Calculated properties

Within WC, the (11-20) surface plane of Ti2PtCuAl2 (P-6m2, no. 187) (6.5 Å thick film) is found to have a mean density of states in a window of roughly ±0.2 eV centred on EF of 1.039 states/eV per atom.
Within r2SCAN, Cr3Rh4 (I4/mmm, no. 139) is found to have a mean density of states in a window of roughly ±0.2 eV centred on EF of 0.902 states/eV per atom.